Computed values

[r2SCAN+rVV10] clean Si(001)-2×1 with rebonded SB steps, reaction BH3(g) → BH2* + H* (dissociative adsorption) at the two atoms of the upper terrace's last dimer (bare Si and bare Si), 4.73 nm² cell (remark: the steps were kept buckled, though a level form with spins is lower in some methods): length of the newly formed B-Si bond in the product = 1.95 Å, length of the newly formed H-Si bond in the product = 1.50 Å